Simulation summary

crystal & space group & system & theory & remark & result \\
\hline
CaSi (calcium monosilicide) & Cmcm & paired Ca and Si vacancies & r2SCAN meta-GGA & this method missed its lab check on diffusion in compounds; uses lower magnetic states in which it wasn't relaxed & migration barrier (along c) 1.35 eV; activation energy of diffusion, formation plus migration (along c, stoichiometric crystal at 300 °C) 3.49 eV \\
Ta (tantalum metal) & Im$\bar{3}$m & stretched along [111] with all other stress components relaxed to a constant 4 GPa hydrostatic pressure, stress and strain in excess of their hydrostatic values & r2SCAN meta-GGA & the structure may change to another form before the highest stress; past the first instability in r2SCAN & volume change (at 37.5% tensile strain) 14.2 %; volume change (at 40% tensile strain) 15.0 %; volume change (at 42.5% tensile strain) 15.2 % \\
isolated neutral He–Y diatomic system & - & lowest-lying state found, measured from the free-atom dissociation limit & scalar-relativistic PBE0 & not checked against measurements & interaction energy (2.2 Å apart) 0.374 eV; interaction energy (2.4 Å apart) 0.271 eV; interaction energy (2.6 Å apart) 0.199 eV; interaction energy (2.8 Å apart) 0.144 eV; interaction energy (3 Å apart) 0.100 eV; interaction energy (3.25 Å apart) 0.059 eV \\
the gas-phase silylation GeCl4 + SiH4 → GeCl3SiH3 + HCl & - & - & r2SCAN-D4//ωB97X-D3(BJ) & not checked against measurements & reaction enthalpy at 298 K 33.8 kJ/mol \\